{"formula": "rhombohedral Ta₃O (011̄2)", "sg": "R3̄c, No. 167", "xc": "DFT (r2SCAN)", "surface energy σ [J/m^2]": 1.89}
{"formula": "tetragonal Mn₅BeB₂ (001)", "sg": "I4/mcm, No. 140", "xc": "DFT (r2SCAN)", "surface energy σ [J/m^2]": 2.31}
{"formula": "trigonal AcBiOF₄ (011̄1)", "sg": "P3m1, No. 156", "xc": "DFT (r2SCAN)", "surface energy σ [J/m^2]": 0.58}
{"formula": "orthorhombic PtBe₂B₂ (001)", "sg": "Aea2, No. 41", "xc": "DFT (r2SCAN)", "remark": "may be polar", "surface energy σ [J/m^2]": 1.57}
{"formula": "orthorhombic Rh₂GaAs (100)", "sg": "Pmn2₁, No. 31", "xc": "DFT (r2SCAN)", "surface energy σ [J/m^2]": 1.43}
{"formula": "orthorhombic VRhGe (210)", "sg": "Pnma, No. 62", "xc": "DFT (r2SCAN)", "surface energy σ [J/m^2]": 1.85}
{"formula": "hexagonal YCoSi (101̄1)", "sg": "P6₃/mmc, No. 194", "xc": "DFT (r2SCAN)", "surface energy σ [J/m^2]": 1.39}
{"formula": "rhombohedral Bi₂Po₂Te (112̄0)", "sg": "R3m, No. 160", "xc": "r2SCAN+rVV10", "surface energy σ [J/m^2]": 0.50}
{"formula": "CrMnFeC", "sg": "Pna21", "case": "(112) surface", "xc": "DFT (r2SCAN)", "surface energy σ [J/m^2]": 2.24}
{"formula": "Fe2Ge", "sg": "Pbcm", "case": "(011) surface", "xc": "r2SCAN+rVV10", "surface energy σ [J/m^2]": 1.54}
{"formula": "orthorhombic CaSc₂O₄ (100)", "sg": "Pnma, No. 62", "xc": "DFT (r2SCAN)", "surface energy σ [J/m^2]": 1.33}
{"formula": "hexagonal Nb₂MnFe₃ (202̄3)", "sg": "P6₃/mmc, No. 194", "xc": "DFT (r2SCAN)", "surface energy σ [J/m^2]": 2.74}
{"formula": "monoclinic La₄Fe₆O₁₅ (111̄)", "sg": "Cm, No. 8", "xc": "DFT (r2SCAN)", "surface energy σ [J/m^2]": 1.08}
{"formula": "trigonal Cs₂SrCdI₆ (112̄0)", "sg": "P3̄m1, No. 164", "xc": "r2SCAN+rVV10", "surface energy σ [J/m^2]": 0.16}
{"formula": "hexagonal NaAgF₂ (101̄2)", "sg": "P6₃/mmc, No. 194", "xc": "DFT (r2SCAN)", "surface energy σ [J/m^2]": 0.56}
{"formula": "tulameenite (FePt₂Cu)", "case": "(111) slab", "xc": "DFT (r2SCAN)", "surface energy σ [J/m^2]": 1.81}